Computed values

RPBE//rev-vdW-DF2 gives the reaction Ru(cymene)* → Ru(cyclo[C(C(CH3)2)CHCHC(CH3)CHCH])* + H* on Ru(0001) (cymene: p-cymene) (remark: this method puts whole depositions too far uphill) a reaction energy (each species adsorbed separately) of 0.70 eV.